Calculated properties

PBEsol run on cubic TiZr3C4 (Pm-3m, no. 221) finished: density of states N(E) averaged over approximately E_F ± 0.4 eV = 0.163 states/eV per atom
PET-MAD-S 1.6+D3(BJ) (machine-learned potential) run on rhombohedral AlIn4P3Sb2(11-20) (R3m, no. 160), t_film = 4.3 Å finished: γ_surf = 0.60 J m⁻²